{"compound": "baddeleyite-type HfO2", "system": "defect pair of an interstitial F atom and an Al atom occupying a Hf lattice site (F_i–Al_Hf)", "method": "DFT-r2SCAN", "remark": "Al_Hf–F_i can rearrange into a lower defect", "metastable transition level above valence band (-1/-2) [eV]": 1.12}
{"compound": "monoclinic HfZrO4", "space_group": "Pc", "system": "defect pair of a W atom occupying a Hf lattice site and an Al atom occupying a Hf lattice site (WHf–AlHf), alloy with ordered site occupancy", "method": "PBE0", "remark": "some electrons of Al_Hf–W_Hf(-4) may be the host's own; Al_Hf–W_Hf(-4) may not be converged", "metastable transition level above valence band (-3/-4) [eV]": 5.54}
{"compound": "α-quartz SiO2", "space_group": "P3221", "system": "defect pair of an interstitial H atom and a Mg atom occupying a Si lattice site (H_i–Mg_Si)", "method": "DFT-HSE06", "remark": "Mg_Si–H_i(-3) is lower with its parts further apart; the host may rearrange around Mg_Si–H_i(-3); Mg_Si–H_i(-3) may not be converged", "metastable transition level above valence band (-2/-3) [eV]": 6.17, "metastable transition level below conduction band (-2/-3) [eV]": 1.61}
{"compound": "monoclinic ZrO2", "system": "defect pair of an interstitial F atom and a Ca atom occupying a Zr lattice site (F_i–Ca_Zr)", "method": "DFT-HSE06", "remark": "Ca_Zr–F_i(-1) can rearrange into a lower defect; the host may rearrange around Ca_Zr–F_i(-1); Ca_Zr–F_i can rearrange into a lower defect", "metastable transition level above valence band (-1/-2) [eV]": 2.36, "metastable transition level below conduction band (-1/-2) [eV]": 2.85}
{"compound": "alpha-Al2O3", "system": "defect pair of a C atom occupying an O lattice site and a C atom occupying an Al lattice site (CO–CAl)", "method": "DFT-HSE06", "remark": "a level of C_Al–C_O may be missing", "metastable transition level above valence band (-1/-2) [eV]": 6.37, "metastable transition level below conduction band (-1/-2) [eV]": 1.74, "metastable transition level above valence band (-2/-3) [eV]": 5.09, "metastable transition level below conduction band (-2/-3) [eV]": 3.01}
{"compound": "β-Ga2O3", "space_group": "C2/m", "system": "N on O's site next to a vacancy of O", "method": "DFT-HSE06", "metastable transition level above valence band (+1/0) [eV]": 3.53, "metastable transition level below conduction band (+1/0) [eV]": 0.65, "metastable transition level above valence band (0/-1) [eV]": 2.87, "metastable transition level below conduction band (0/-1) [eV]": 1.32}